Within r2SCAN+rVV10, Sb substituting for Cr (site 1 of 2) in Cr3C2 (Cmcm) (1 in 18) is found to have a density of states within about 0.4 eV of the Fermi level of 0.741 states/eV per atom.

a Li2ZnSiS4(100) slab (I-4) (thickness t = 5.5 Å) was studied in DFT-r2SCAN, where its calculated band gap equals 3.25 eV. Experimentally, bulk Li2ZnSiS4 (orthorhombic) has a band gap of 3.9 eV.